| Compound | Symmetry | System | Functional | ΔE_H* (HSE06) [eV] |
|---|---|---|---|---|
| GaYN2 (100) surface | Pna21 | slab: large | the study of adsorption in HSE06 (starting from r²SCAN's structures) | -0.57 |